formula	case	functional	remark	result
Mg in place of Ge or Si at the interface of Si0.75Ge0.25 on Si(001)	0.84×10¹⁴ per cm²	r2SCAN	the alloy is an ordered stand-in	ΔE_seg (bulk Si → interface) -0.26 eV; interface segregation energy with respect to a bulk-like site in Si0.75Ge0.25 0.06 eV
Zn0.5Cd0.5S0.25Se0.75/Zn0.5Mg0.5S0.3125Se0.6875 heterostructure on a (110) ZnSe0.75Te0.25 substrate	-	HSE06+SOC	-	band offset CBM(Zn0.5Mg0.5S0.3125Se0.6875) − CBM(Zn0.5Cd0.5S0.25Se0.75) 0.604 eV; band offset VBM(Zn0.5Cd0.5S0.25Se0.75) − VBM(Zn0.5Mg0.5S0.3125Se0.6875) 0.462 eV; calculated bandgap of Zn0.5Cd0.5S0.25Se0.75 1.903 eV; calculated bandgap of Zn0.5Mg0.5S0.3125Se0.6875 2.969 eV
crystalline Ti3Ag on amorphous HfSiO4 with 7 O/nm² between them	-	r2SCAN	a learned potential made the glass; this method failed its lab check	effective work function 4.016 eV
Fm-3m Cs2SnCl6(111) on R-3m Sb2Te3(0001)	-	r2SCAN+rVV10	-	W_sep 0.19 J/m²; minimum atom–atom distance between film and substrate 3.79 angstrom; interfacial dipole -0.23 eV
amorphous Si0.7Hf0.3O2 on 4H-SiC	-	r2SCAN	a learned potential made the glass	insulator density 3.711 g/cm3; optical permittivity of the dielectric 2.463
Ibam SiS2(010) on I-42d CuInTe2(001)	-	r2SCAN+rVV10	-	W_sep 0.10 J/m²; minimum atom–atom distance between film and substrate 3.53 angstrom; interfacial dipole -0.04 eV
largely disordered Ca on amorphous Al2O3 with 4.5 O/nm² between them	-	r2SCAN	a learned potential made the glass; this method failed its lab check	effective work function 3.127 eV
amorphous Ga2O3 on SiGe3	-	r2SCAN	a learned potential made the glass; this method failed its lab check	insulator density 4.987 g/cm3; optical permittivity of the dielectric 3.396
O_i at the TiSi(001)/Si(111) interface	2D concentration of 1.95×10¹⁴ atoms per cm²	r2SCAN	the contact is strongly strained; an idealized interface; this method failed its lab check	interstitial energy in the silicon interior with respect to the main interface site 0.09 eV; energy of the interstitial configuration at the interface, measured from the primary interface site 0.00 eV; ΔE (main interface site → interstitial site in bulk TiSi) 0.67 eV
a-ZrO2 with a crystalline NbWC2 metal gate, interfacial oxygen 7 nm⁻²	-	r2SCAN	a learned potential made the glass	metal work function after separation from the dielectric 5.634 eV
SiGe(110)/V2B3 interface	-	r2SCAN with HSE06 band edges	this method failed its lab check	Φ_Bn 0.67 eV; Φ_Bp 0.37 eV
Ge(001)/Ti3Rh5 interface	-	r2SCAN with HSE06 band edges	this method failed its lab check	Φ_Bn 0.49 eV; Φ_Bp 0.16 eV
film of HfTe2(0001) [P-3m1] on NbPd3(101) [I4/mmm]	-	r2SCAN+rVV10	-	W_sep 1.77 J/m²; minimum atom–atom distance between film and substrate 2.67 angstrom; contact potential difference (CPD) 1.27 eV
a-ZrO2 with an AuSb metal gate	-	r2SCAN with HSE06 band edges	a learned potential made the glass; doubtful	Φ_Bp 3.226 eV
Ir(111) on YAlO3(001) (orthorhombic perovskite structure)	-	r2SCAN+rVV10 with HSE06 band edges	-	Φ_Bn 3.84 eV
amorphous La0.7Sc0.3O1.09N0.27 on 4H-SiC	-	r2SCAN with hybrid band edges	a learned potential made the glass; this method failed a lab check: barrier for electrons	band offset CBM(La0.7Sc0.3O1.09N0.27) − CBM(4H-SiC) 0.105 eV